With r²SCAN+rVV10, we obtain for cubic diamond (carbon) a magnetic moment per atom of 0.00 μ_B/atom.

With HSE, we obtain for WO3 (space group R3c) a calculated bandgap of 3.66 eV. Measurements on WO3 (γ, monoclinic I) find a band gap of 2.6 eV (298 K).

Calculations on Cu₂Ge₂Zn (space group P-3m1) with r²SCAN yield an average volume per atom of 16.5 Å^3/atom.

With r²SCAN+U, we obtain for MgO₇V₃ (space group Pnma) a shear modulus of elasticity of 40 GPa and an E-modulus of 104 GPa.